First-principles data

At the transition-state theory on r2SCAN+rVV10 (no better than guessing on published processes) level, the initial uptake of tetrakis(tert-butoxo)hafnium with no inhibitor on TiN(111) bearing a full monolayer of O on the next N sites, one third of them capped with H, vs. amorphous HfO<sub>2</sub> at 6.7 OH/nm² (precursor pressure of 10 Pa) (remark: this method missed its lab check on sticking probabilities; first steps on ideal surfaces, not a film's selectivity; one patch of a glass that a learned potential made; this approach missed its lab check on selectivity) shows a log10 of the uptake rate on oxidised TiN over that on HfO2 (150 °C) of 0.0, a log10 of the uptake rate on oxidised TiN over that on HfO2 (250 °C) of 0.0 and a log10 of the uptake rate on oxidised TiN over that on HfO2 (350 °C) of -0.3.
At the r2SCAN+rVV10 level, the reaction [C2H6N]* + HfCl4 → Cl* + [C2H6N]HfCl3 at a full inhibitor layer of bis(dimethylamino)dimethylsilane (bound by SiMe2(NMe2)2 → SiC4H12N* + C2H6N*; 1.3 per nm²) on clean c-TaN(100), distorted (1.54 nm² supercell) (remark: not checked against measurements; in the adsorbed product the ligand only bridges to the surface; its electronic state is in doubt; the ideal slab's distortion is peculiar to this cell) shows a reaction energy (from the separated reactants to the adsorbed products) of -0.42 eV.
At the transition-state theory on rev-vdW-DF2//r2SCAN+rVV10 level, MoCl5 adsorbed on a full inhibitor layer of (dimethylamino)trimethylsilane (bound by SiMe3(NMe2) + H* → SiC3H9* + C2H7N; 3.1 per nm²), less one molecule per cell, on OH-terminated monoclinic HfO<sub>2</sub>(-111) (2.3 terminal and 2.3 bridging OH nm⁻²) (supercell area 1.31 nm², p<sub>gas</sub> = 10 Pa) (remark: not checked against measurements; the reference layer relaxed to a lower form; with estimated vibrations) shows a log10 of the equilibrium fractional coverage by the intact molecule, ignoring reactions (400 °C) of -8.5.
At the transition-state theory on optB88-vdW//r2SCAN+rVV10 level, Mo(C6H6)2 adsorbed on a full inhibitor layer of butanethiol (bound by BuSH → C4H9S* + ½ H2; 6.1 per nm²), less one molecule per cell, on bare W(110) (1.48 nm² cell, gas at 10 Pa) (remark: not checked against measurements; a structure isn't fully relaxed; the reference layer relaxed to a lower form; with estimated vibrations) shows a log10 of the equilibrium fractional coverage by the intact molecule, ignoring reactions (250 °C) of -7.0.
According to transition-state theory on optB88-vdW//r2SCAN+rVV10, (benzene)(1,3-cyclohexadiene)ruthenium adsorbed on a full inhibitor layer of butanethiol (bound by BuSH → C4H9S* + ½ H2; 6.1 per nm²) on bare (111) face of copper (supercell area 1.48 nm², p<sub>gas</sub> = 10 Pa) (remark: not checked against measurements; with estimated vibrations) has a log10 of the equilibrium fractional coverage by the intact molecule, ignoring reactions (250 °C) of -9.7.
According to transition-state theory on rev-vdW-DF2//r2SCAN+rVV10, the reaction C2H5O* + H2 → EtOH + H* at a full inhibitor layer of ethanol (bound by EtOH + OH* → C2H5O* + H2O; 4.7 per nm²) on amorphous Ta<sub>2</sub>O<sub>5</sub> film surface with an areal OH density of 4.7/nm² (supercell area 1.27 nm², p<sub>gas</sub> = 10 Pa) (remark: r2SCAN+rVV10 missed its lab check on layers' densities and losses; a higher saddle may lie on the way; an unconfirmed saddle; one patch of a glass that a learned potential made; the loss may only thin the layer; the slab has a lower form; with estimated vibrations) has a log10 of the net rate per site in s⁻¹, ignoring competing reactions (150 °C) of -14.7, a log10 of the net rate per site in s⁻¹, ignoring competing reactions (250 °C) of -10.6, a log10 of the net rate per site in s⁻¹, ignoring competing reactions (350 °C) of -7.9 and a log10 of the net rate per site in s⁻¹, ignoring competing reactions (450 °C) of -6.2.
According to transition-state theory on optB88-vdW//r2SCAN+rVV10, the reaction Ru(tmm)(CO)3 → Ru(tmm)(CO)2* + CO (Ru(tmm)(CO)3 = tricarbonyl(trimethylenemethane)ruthenium) on 4H-SiC(0001) surface with each outermost Si atom capped by a single H (supercell area 0.98 nm², p<sub>gas</sub> = 10 Pa) (remark: r2SCAN+rVV10 missed its lab check on sticking probabilities; on the hexagonally stacked one of this polytype's two terraces) has a Arrhenius activation energy of the reaction from the adsorbed state (250 °C) of 1.77 eV, a log10 of the rate constant of the reaction from the adsorbed state in s⁻¹ (250 °C) of -3.0, a log10 of the reverse rate constant in s⁻¹ (250 °C) of 6.2 and a log10 of the reaction probability per collision (250 °C) of -16.4.
At the r2SCAN+rVV10 level, the reaction HfCp2Me2 → Hf(C5H5)2Me* + Me* (HfCp2Me2 = bis(cyclopentadienyl)dimethylhafnium) on bare (110) face of molybdenum (1.12 nm² supercell) (remark: other bonds change too) shows a Bader charge of the reacting Mo atom at the transition state of 0.10 e, a Bader charge of the reacting Hf atom at the transition state of 1.86 e and a Bader charge of the reacting C atom at the transition state of -0.53 e.
At the r2SCAN+rVV10 level, the reaction Si-H* + GeCl4 → Si-Cl* + GeHCl3 on H/Si(110) (1 H on each first-layer Si) (1.25 nm² supercell) shows a length of the new Si-Cl bond in the product of 2.09 Å.
According to transition-state theory on HSE06-D3(BJ)//r2SCAN+rVV10, the reaction C7H5O2* + H* → PhCOOH at a full inhibitor layer of benzoic acid (bound by PhCOOH + OH* → C7H5O2* + H2O; 3.4 per nm²) on amorphous SiO2 with 4.1 OH per nm² (1.45 nm² cell) (remark: r2SCAN+rVV10 missed its lab check on layers' densities and losses; an unconfirmed saddle; one patch of a glass that a learned potential made; the slab has a lower form; with estimated vibrations) has a Arrhenius activation energy of the forward reaction (250 °C) of 1.02 eV, a log10 of the rate constant of the forward reaction in s⁻¹ (250 °C) of 3.6 and a log10 of the reverse rate constant in s⁻¹ (250 °C) of 11.7.
At the transition-state theory on r2SCAN+rVV10 level, the reaction [C2H5O]* + Hf(NMe2)4 → NMe2* + [C2H5O]Hf(NMe2)3 (Hf(NMe2)4 = tetrakis(dimethylamido)hafnium) at a full inhibitor layer of ethanol (bound by EtOH + OH* → C2H5O* + H2O; 5.7 per nm²) on native cobalt oxide, modelled as wurtzite CoO(0001) with 5.7 bridging OH/nm² (supercell area 1.40 nm², p<sub>gas</sub> = 10 Pa) (remark: not checked against measurements; an unconfirmed saddle; with estimated vibrations) shows a Arrhenius activation energy of the reaction from the adsorbed state (250 °C) of 2.03 eV, a log10 of the prefactor of the reaction from the adsorbed state in s⁻¹ (250 °C) of 9.9, a log10 of the rate constant of the reaction from the adsorbed state in s⁻¹ (250 °C) of -9.7 and a log10 of the reaction probability per collision (250 °C) of -23.5.
According to rev-vdW-DF2//r2SCAN+rVV10, the reaction [C2H5O]* + MoCl5 → Cl* + [C2H5O]MoCl4 at a full inhibitor layer of ethanol (bound by EtOH + OH* → C2H5O* + H2O; 4.5 per nm²), less one molecule per cell, on hydroxylated m-ZrO<sub>2</sub>(-111) with 4.5 × 10¹⁴ bridging OH/cm² (1.33 nm² supercell) (remark: not checked against measurements; in the adsorbed product the ligand only bridges to the surface) has a reaction energy (from the separated reactants to the adsorbed products) of -1.81 eV.
According to optB88-vdW//r2SCAN+rVV10, the reaction Ru(EtCp)2 → Ru(EtCp)* + EtCp* (Ru(EtCp)2 = bis(ethylcyclopentadienyl)ruthenium) at a full inhibitor layer of butylphosphonic acid (bound by BuPO3H2 → PC4H10O3* + ½ H2; 5.4 per nm²) on bare (0001) face of cobalt (1.47 nm² supercell) (remark: not checked against measurements; a surface atom is drawn up, over an unknown barrier; the top may be a constrained point on the way into the layer) has a transition-state energy (relative to the separated reactants) of 4.36 eV and a shift of the transition-state energy by the inhibitor (inhibited less uninhibited surface, each at its best site) of 4.81 eV.
At the transition-state theory on r2SCAN+rVV10 level, the reaction C6H17N2Si* → CH2* + C5H15N2Si* at a full inhibitor layer of bis(dimethylamino)dimethylsilane (bound by SiMe2(NMe2)2 → SiC6H17N2* + ½ H2; 1.2 per nm²) on bare (111) face of platinum (1.67 nm² supercell) (remark: this method missed its lab check on layers' densities and losses; faster ways of decomposing weren't searched; the product can fall back, so it assumes a further step that takes 1 s; the products may lie far above their lowest places; with estimated vibrations) shows a log10 of the net rate per site in s⁻¹, ignoring competing reactions (150 °C) of -0.9, a log10 of the net rate per site in s⁻¹, ignoring competing reactions (250 °C) of 1.0, a log10 of the net rate per site in s⁻¹, ignoring competing reactions (350 °C) of 0.9 and a log10 of the net rate per site in s⁻¹, ignoring competing reactions (450 °C) of 0.7.
At the transition-state theory on rev-vdW-DF2//r2SCAN+rVV10 level, the reaction RuO4 → RuO3* + O* at a full inhibitor layer of (dimethylamino)dimethyl(octyl)silane (bound by SiMe2(nOct)(NMe2) → SiC12H28N* + ½ H2; 1.1 per nm²), less one molecule per cell, on clean TiN(100) surface (supercell area 1.78 nm², p<sub>gas</sub> = 10 Pa) (remark: not checked against measurements; from a constrained structure, not a true saddle; its electronic state is in doubt; no saddle was found; other bonds change too; with estimated vibrations) shows a log10 of the net rate per site in s⁻¹, ignoring competing reactions (150 °C) of 4.3, a log10 of the net rate per site in s⁻¹, ignoring competing reactions (250 °C) of 4.3 and a log10 of the net rate per site in s⁻¹, ignoring competing reactions (350 °C) of 4.2.
At the r2SCAN+rVV10 level, the reaction Ru(PhEt)* + H2 → Ru(PhEt)(H2) (which leaves the surface, with the co-reactant's H-H bond parted) on amorphous Si3N4 with 4.3 NH2 and 4.3 NH per nm², carrying the product of Ru(PhEt)(Et-chd) → Ru(PhEt)* + Et-chd (1.16 nm² supercell) (remark: not checked against measurements; its edge-sharing tetrahedra may be unusually reactive; one patch of a glass that a learned potential made; the precursor's own reaction is doubtful; the reference surface relaxed to a lower form; the slab has a lower form; the surface rearranged as it relaxed) shows a reaction energy (from the separated reactants to the adsorbed products) of -0.39 eV.
According to transition-state theory on r2SCAN+rVV10, the reaction Mo(CO)3(cht·H)* + H2 → MoH(CO)3(cht·H)* + H* (with that H on an atom that held the fragment) on amorphous TiO₂ with 4.1 OH/nm² after O-H* + Mo(cht)(CO)₃ → O-Mo(CO)₃(cht·H)* (1.46 nm² surface unit cell, gas-phase pressure of 10 Pa) (remark: not checked against measurements; a higher saddle may lie on the way; one patch of a glass that a learned potential made; the product can fall back, so it assumes a further step that takes 1 s; with estimated vibrations) has a log10 of the net rate per site in s⁻¹, ignoring competing reactions (150 °C) of -6.3, a log10 of the net rate per site in s⁻¹, ignoring competing reactions (250 °C) of -6.2, a log10 of the net rate per site in s⁻¹, ignoring competing reactions (350 °C) of -6.2 and a log10 of the net rate per site in s⁻¹, ignoring competing reactions (450 °C) of -6.2.
According to transition-state theory on rev-vdW-DF2//r2SCAN+rVV10, bis(ethylbenzene)molybdenum adsorbed on amorphous Si2N2O with 1.7 NH2, 3.4 OH and 3.4 NH per nm² (1.18 nm² cell, gas at 10 Pa) (remark: not checked against measurements; one patch of a glass that a learned potential made; the slab has a lower form) has a log10 of the equilibrium fractional coverage by the intact molecule, ignoring reactions (250 °C) of -7.3.
According to transition-state theory on rev-vdW-DF2//r2SCAN+rVV10, butanethiol adsorbed on clean NiAl(110) surface (0.92 nm² supercell) (remark: not checked against measurements) has a Arrhenius activation energy of molecular desorption (250 °C) of 0.73 eV, a log10 of the rate constant of molecular desorption in s⁻¹ (150 °C) of 8.9, a log10 of the rate constant of molecular desorption in s⁻¹ (250 °C) of 10.6, a log10 of the rate constant of molecular desorption in s⁻¹ (350 °C) of 11.7 and a log10 of the rate constant of molecular desorption in s⁻¹ (450 °C) of 12.5.
According to transition-state theory on optB88-vdW//r2SCAN+rVV10, the reaction O-H* + Hf(NMe2)4 → O-Hf(NMe2)3* + HNMe2 (Hf(NMe2)4 = tetrakis(dimethylamido)hafnium) at a full inhibitor layer of butanethiol (bound by BuSH + OH* → C4H9S* + H2O; 3.8 per nm²), less one molecule per cell, on Ru(0001) surface covered by disordered RuO<sub>2</sub> with 3.8 OH/nm² (Ru native-oxide model) (supercell area 1.57 nm², p<sub>gas</sub> = 10 Pa) (remark: not checked against measurements; an unconfirmed saddle; its electronic state is in doubt; one patch of a glass that a learned potential made; the reference layer relaxed to a lower form; the separated products may be too high; with estimated vibrations) has a log10 of the net rate per site in s⁻¹, ignoring competing reactions (150 °C) of -5.9, a log10 of the net rate per site in s⁻¹, ignoring competing reactions (250 °C) of -5.1 and a log10 of the net rate per site in s⁻¹, ignoring competing reactions (350 °C) of -5.1.
According to transition-state theory on rev-vdW-DF2//r2SCAN+rVV10, the reaction O-H* + MoCl5 → O-MoCl4* + HCl at a full inhibitor layer of acetic acid (bound by AcOH + OH* → C2H3O2* + H2O; 4.1 per nm²), less one molecule per cell, on amorphous MoO3 with 4.1 OH per nm² (a model of molybdenum's native oxide) (1.46 nm² cell, gas at 10 Pa) (remark: not checked against measurements; from a constrained structure, not a true saddle; one patch of a glass that a learned potential made; the products lie above the transition state; the reference layer relaxed to a lower form; with estimated vibrations) has a Arrhenius activation energy of the reaction from the adsorbed state (400 °C) of 0.46 eV and a log10 of the rate constant of the reaction from the adsorbed state in s⁻¹ (400 °C) of 9.8.
At the r2SCAN+rVV10 level, the reaction O-[C6H11]* + HfCl4 → O-HfCl3* + [C6H11]Cl at a full inhibitor layer of 3-hexyne (bound by hexyne + H* → C6H11*; 2.7 per nm²), less one molecule per cell, on amorphous WO<sub>3</sub> slab with a surface OH density of 4.1 per nm², modeling the native oxide on tungsten (1.46 nm² supercell) (remark: not checked against measurements; one patch of a glass that a learned potential made; other bonds change too) shows a reaction energy (from the separated reactants to the adsorbed products) of -0.92 eV and a reaction energy (from the separated reactants to the separated products) of -0.33 eV.
At the rev-vdW-DF2//r2SCAN+rVV10 level, MoO2Cl2 adsorbed on a full inhibitor layer of trimethoxy(phenyl)silane (bound by SiPh(OMe)3 + H* → SiC8H11O2* + CH4O; 1.8 per nm²), less one molecule per cell, on amorphous Al<sub>2</sub>O<sub>3</sub> film surface with an areal OH density of 7.2/nm² (1.11 nm² supercell) (remark: not checked against measurements; includes a rearrangement of the surface; one patch of a glass that a learned potential made; the slab has a lower form) shows a molecular adsorption energy (negative if bound) of -1.10 eV.
At the transition-state theory on r2SCAN+rVV10 level, tris(acetylacetonato)ruthenium adsorbed on bare TiSi<sub>2</sub>(001) in the C54 phase (1.57 nm² supercell) (remark: not checked against measurements; crowded by its periodic images; the adsorbed molecule has a nearly broken bond; the slab has a lower form) shows a Arrhenius activation energy of molecular desorption (250 °C) of 6.62 eV, a log10 of the prefactor of molecular desorption in s⁻¹ (250 °C) of 23.2, a log10 of the rate constant of molecular desorption in s⁻¹ (150 °C) of -55.6, a log10 of the rate constant of molecular desorption in s⁻¹ (250 °C) of -40.6, a log10 of the rate constant of molecular desorption in s⁻¹ (350 °C) of -30.3 and a log10 of the rate constant of molecular desorption in s⁻¹ (450 °C) of -23.0.